Computed values

Mg2Cd3Se2Te3 [Imm2] by PET-MAD-S 1.6+D3(BJ) (machine-learned potential) → shear modulus (Hill average) 13.72 GPa, Young's modulus (Hill average) 37.11 GPa, Poisson's ratio (Hill average) 0.352, longitudinal speed of sound in a polycrystal 3.497 km/s, transverse speed of sound in a polycrystal 1.670 km/s, elastic Debye temperature 177.5 K
FeSb2O6 [P42/mnm], (100) surface, 9.4 Å film by HSE06 → magnetic moment 0.4 μB per atom
LaPtAs [I41md] by WC (remark: doubtful: it includes the strain energy of another functional's geometry) → formation energy -1.3 eV per atom
FeCoPtNi5 [P4/mmm], point defect Zn_{Pt}, 1 in 4 by GGA-PBEsol → lattice constant a 3.538 Å, lattice constant c 7.068 Å, mean distance from the doped site to its 12 nearest neighbours 2.512 Å, change in volume per atom -0.936 %
Sc6PtCu5 [Cmmm], (010)-oriented surface, 6.8 Å film by GGA-PBEsol → density of states within about 0.2 eV of the Fermi level 0.914 states/eV per atom
Nb3TiC2Ge2 [P3m1] by r²SCAN → lattice constant a 3.200 Å, lattice constant c 12.71 Å
CaCd3O4 [P4/mmm] by r2SCAN+rVV10 → density of states within about 0.4 eV of the Fermi level 0.038 states/eV per atom
RuPt2CuAl8 [P422] by GGA-PBEsol (remark: doubtful: the cells may differ in a second way, such as a distortion that only some of them made, so their differences needn't come from the stated change) → density of states within about 0.4 eV of the Fermi level 0.452 states/eV per atom
Hf3Rh2Co [P4/mmm], point defect Ir_{Rh}, 25% Ir by rev-vdW-DF2 → density of states within about 0.4 eV of the Fermi level 0.912 states/eV per atom, net spin moment of the cell 0.000 μB, largest spin moment on one atom 0.000 μB
WMoIrAg [Pmma] by HSE06 (remark: doubtful: it includes the strain energy of another functional's geometry) → formation energy 0.2 eV per atom
SrInClBr2 [P21/m], neutral point defect V_{Cl}, 30-atom cell, from the pure elements by r²SCAN (remark: doubtful: a label or description may not fit the structure that was computed) → formation energy 3.4 eV
Ba2AgO4 [I4/mmm], (001)-oriented surface, 19.3 Å film by GGA-PBEsol → density of states within about 0.2 eV of the Fermi level 0.297 states/eV per atom
Cu4MnTe4 [I-42m], (001)-oriented surface, 11.8 Å film by r²SCAN (remark: doubtful: it includes the strain energy of another functional's geometry) → surface energy 0.5 J/m²
Mg2Au3Ag3 [Immm] by r²SCAN → lattice constant a 4.782 Å, lattice constant b 4.787 Å, lattice constant c 12.24 Å, density 11.42 g/cm³, mean distance to the nearest neighbour 2.797 Å, shortest distance between two atoms 2.767 Å
barium antimonate [P-31m] by MACE-MPA-0 (machine-learned potential) → formation energy -2.1 eV per atom
BaAgF6 [C2/m] by LDA (remark: doubtful) → volume 14 Å³ per atom
Ta2Sn3Se10 [P-1], point defect In_{Sn} (site 1 of 2), 1 in 6 by HSE06+D3(BJ) → substitution energy 0.2 eV
Pd6ZnIn5 [C2/m], (010) surface, 20.5 Å film by GGA-PBEsol → surface energy 0.9 J/m²
La2GaTe [Cmcm] by GGA-PBEsol → elastic Debye temperature 221.4 K
La2WO6 [P21/c], point defect N_{O} (site 2 of 3), 1 in 24 by vdW-DF → net spin moment of the cell 1 μB, largest spin moment on one atom 0.822 μB
Ag2HgSnS3Te [Cm], (010)-oriented surface, 16.3 Å film by r2SCAN+D3(BJ)-ATM+SOC (remark: doubtful: it includes the strain energy of another functional's geometry) → surface energy 0.4 J/m²
Sc3TiN4 [Cmmm] by r²SCAN → lattice constant a 6.262 Å, lattice constant b 8.831 Å, lattice constant c 3.122 Å
Ta4AuSiC2 [P-6m2], (11-20)-oriented surface, 6.3 Å film by r²SCAN → work function 3.9 eV
V2Rh3 [Immm], (110) surface, 8.6 Å film by HSE06 → calculated band gap 0.0 eV